First-principles data

crystal & symmetry & system & functional & result \\
\hline
UFe4C4 & I4/m & - & LDA & density of states within about 0.2 eV of the Fermi energy 1.157 states/eV per atom; spin polarization near E_F 15.86 %; largest single-site spin moment (m_max) 0.665 μ_B \\
CuSi2 & Fm-3m & - & HSE06 & density of states within about 0.2 eV of the Fermi energy 0.299 states/eV per atom; average Fermi velocity 12.90 10⁵ m/s \\
CoNiCu3 & Imm2 & pressurized to 5 GPa & OFR2 & density of states within about 0.2 eV of the Fermi energy 0.706 states/eV per atom; spin polarization near E_F -47.45 %; largest single-site spin moment (m_max) 1.677 μ_B \\
V2Ir & I4/mmm & - & rMS-RPBEl & density of states within about 0.2 eV of the Fermi energy 1.169 states/eV per atom; average Fermi velocity 3.334 10⁵ m/s \\
VCrPt6 & P4/mmm & - & LDA & density of states within about 0.2 eV of the Fermi energy 0.995 states/eV per atom; spin polarization near E_F 56.83 %; largest single-site spin moment (m_max) 2.900 μ_B \\
Ba2ScBiN6 & P4/mmm & uniaxial strain ε = +2.4% along [110] & r²SCAN+SOC & density of states within about 0.2 eV of the Fermi energy 1.061 states/eV per atom; energy relative to the unstrained structure 1.468 meV per atom; uniaxial normal stress (compression negative) 1.309 GPa \\
IrCoGa2 & P4/mmm & - & TASK & density of states within about 0.2 eV of the Fermi energy 0.267 states/eV per atom; average Fermi velocity 6.556 10⁵ m/s; spin polarization near E_F 19.45 %; largest single-site spin moment (m_max) 0.866 μ_B \\
TaNbRu2Cu4 & Pmm2 & - & r2SCAN & density of states within about 0.2 eV of the Fermi energy 0.646 states/eV per atom \\
ScPtCu2 & P4/mmm & - & r²SCAN-L & density of states within about 0.2 eV of the Fermi energy 0.632 states/eV per atom; average Fermi velocity 4.386 10⁵ m/s \\
MnCo2Al4 & R-3m & - & revTPSS & density of states within about 0.2 eV of the Fermi energy 0.407 states/eV per atom; spin polarization near E_F -17.60 %; largest single-site spin moment (m_max) 2.789 μ_B \\
MnCoZn2 & I4/mmm & pressurized to 3 GPa & r2SCAN & density of states within about 0.2 eV of the Fermi energy 0.272 states/eV per atom; average Fermi velocity 7.111 10⁵ m/s; spin polarization near E_F -9.72 %; second-order elastic constant C11 156.0 GPa; second-order elastic constant C12 191.2 GPa; second-order elastic constant C13 104.9 GPa \\
ScGe2BiS5 & R3m & - & LDA & density of states within about 0.2 eV of the Fermi energy 0.257 states/eV per atom \\